Simulation summary

SG4 run on ScOCl (scandium oxychloride) [#59], two-dimensional (2D) nanosheet, 3-layer finished: ionization energy = 8.14 eV
TM run on ZrPtPd₄ [#216] finished: DOS near EF (about ±0.4 eV) = 0.653 states/eV per atom
EV93 run on ordered In₀.₈₇₅Ga₀.₁₂₅Se [#156], neutral Va_In center (site 7 of 7), periodic cell with 48 atoms (remark: doubtful) finished: net spin magnetic moment per cell = 0.336 μ_B, largest local spin magnetic moment μ_spin = 0.020 μ_B
r²SCAN+rVV10 run on 2H-cadmium iodide [#164], two-dimensional (2D) nanosheet, 1 layer thick finished: cleaving energy = 0.19 J m⁻²
DD-r²SCANH run on K₂LiAs [#63], neutral Va_K center, periodic cell with 32 atoms finished: calculated largest eigenvalue gap in the neighborhood of the Fermi level = 1.108 eV, largest local spin magnetic moment μ_spin = 0.210 μ_B
DFT (r2SCAN) run on Sc₃Ta₂NbC₆ [#12] finished: E_form = -0.87 eV per atom
DFT (r2SCAN) run on TaWAu(100) [#129], 6.6 Å thick layer finished: DOS near EF (about ±0.2 eV) = 0.691 states/eV per atom
DFT (r2SCAN) run on CoGa₂ [#225] finished: calculated E_gap = 0.00 eV
SG4 run on Sc₃Au₂Ga₄(001) [#12], 21.9 Å thick layer finished: electron work function = 3.97 eV
hybrid DFT (HSE06) run on Cu₂GaAlS₂Se₂ [#5], Cl_S center, 25% Cl substitution finished: calculated largest eigenvalue gap in the neighborhood of the Fermi level = 0.664 eV, calculated energy gap between occupied and unoccupied states = 0.383 eV, net spin magnetic moment per cell = 0.998 μ_B, largest local spin magnetic moment μ_spin = 0.307 μ_B
DFT (PBEsol) run on ZnSnPSb [#24], Pb_Sn center, 1 in every 8 substituted finished: substitution energy = 0.62 eV
optB86b-vdW run on Sc₄ZrAg(101) [#123], 9.3 Å thick layer finished: electron work function = 3.42 eV
DFT (r2SCAN) run on Sr₃CuSn₃ [#2], neutral Va_Sn center (next to 3 Cu), periodic cell with 28 atoms finished: mean radial shift ⟨Δr⟩ of the defect's first neighbours (negative if inward) = 0.326 angstrom, largest host-atom relaxation distance = 0.365 angstrom
DD-r²SCANH run on MgZn₅S₅Se [#6] finished: calculated largest eigenvalue gap in the neighborhood of the Fermi level = 3.757 eV, calculated energy gap between occupied and unoccupied states = 3.757 eV
DFT (r2SCAN) run on TaPt2Ni [Pmmn], (100) surface, 4.4 Å film finished: surface formation energy = 2.16 J m⁻²
MS0 run on NaBa2O6I [I4/mmm], S substituting for O, 1 in 18 (remark: doubtful: it includes the strain energy of another functional's geometry) finished: substitution energy = 3.24 eV
MACE-MPA-0 (machine-learned potential) run on Na₂Li₃SbO₅ [#8] finished: Voigt–Reuss–Hill shear modulus = 42.08 GPa, Young's modulus (Voigt–Reuss–Hill average) = 104.0 GPa, highest zone-center phonon frequency of the computed cell = 599.8 cm-1, ΔE_mix vs. C2/m Li₅SbO₅ and C2/m Na₅SbO₅ = 52.76 meV atom⁻¹, Voigt-Reuss-Hill Poisson ratio ν_VRH = 0.236, aggregate compressional wave velocity VP = 5.924 km/s
hybrid DFT (HSE06) run on Ti₄Al₃(0001) [#176], 4.5 Å thick layer finished: calculated E_gap = 0.00 eV
hybrid DFT (HSE06) run on CaCu₃O₄ [#65], S_O center, 25% S substitution (remark: doubtful) finished: calculated largest eigenvalue gap in the neighborhood of the Fermi level = 1.340 eV, calculated energy gap between occupied and unoccupied states = 1.340 eV, net spin magnetic moment per cell = 0.999 μ_B, largest local spin magnetic moment μ_spin = 0.562 μ_B
hybrid DFT (HSE06) run on CaScSe₂ [#129], neutral Va_Se center (next to 5 Ca and 1 Sc), 32-atom cell, μi = μi(pure element) (remark: doubtful: it includes the strain energy of another functional's geometry) finished: defect formation energy = 4.47 eV
MACE-MPA-0 (machine-learned potential) run on Au₃Cu₂In [#65] finished: atomic volume = 16.8 Å³/atom
DFT (r2SCAN) run on ZrSnS2Se2 [P3m1], As substituting for S (next to 3 Zr), 1 in 8 (remark: doubtful: it includes the strain energy of another functional's geometry) finished: substitution energy = 2.72 eV
DFT (PBEsol) run on ScGaAl(010) [#62], 8.1 Å thick layer finished: DOS near EF (about ±0.2 eV) = 0.710 states/eV per atom
DFT (r2SCAN) run on ZnO (zinc oxide), Pd_Zn center, 1 in every 18 substituted (remark: doubtful: the run may have ended in a false, metastable or unconverged electronic or spin state) finished: calculated largest eigenvalue gap in the neighborhood of the Fermi level = 0.691 eV, calculated energy gap between occupied and unoccupied states = 0.000 eV [experiment: undoped ZnO (P63mc): band gap = 3.4 eV (0 K)]
DFT (r2SCAN) run on K₂CuCoH₆(11-20) [#164], 5.6 Å thick layer finished: surface formation energy = 0.39 J m⁻²
DFT (r2SCAN) run on Sc₃AsTe₃ [#11], Se_As center, 1 in every 4 substituted finished: cell parameter a = 8.195 angstrom, length of lattice vector b = 4.039 angstrom, lattice constant c = 11.46 angstrom, doped-site bond distance d_avg, averaged over the 6 nearest neighbours = 2.844 angstrom, ΔV/V (per-atom volumes) = 0.075 %
hybrid DFT (HSE06) run on Pt3AgCu8, (001) film, about 13 Å thick ({111} on the underlying cubic axes), with Ni for the outermost Cu (remark: doubtful: the cells may differ in a second way, such as a distortion that only some of them made, so their differences needn't come from the stated change) finished: DOS near EF (about ±0.2 eV) = 0.227 states/eV per atom
LDA (VWN) run on Ni₅GeS₂ [#139] finished: DOS near EF (about ±0.2 eV) = 0.624 states/eV per atom
HISS run on Ag₂NiGaF₈ [#65] finished: DOS near EF (about ±0.4 eV) = 0.115 states/eV per atom, spin polarization near EF = 100 %, largest local spin magnetic moment μ_spin = 1.781 μ_B
BLYP run on Fe4Co4PtNi [Amm2], (010) surface, 3.6 Å film finished: calculated E_gap = 0.00 eV
MACE-MPA-0 (machine-learned potential) run on HfCr3Zn2N2 [Cm] finished: E_form = -0.38 eV per atom
hybrid DFT (HSE06) run on ordered Sn₀.₁₈₇₅Si₀.₈₁₂₅ [#6], Ge_Si center (site 4 of 13), 1 in every 26 substituted finished: calculated largest eigenvalue gap in the neighborhood of the Fermi level = 0.475 eV, calculated energy gap between occupied and unoccupied states = 0.475 eV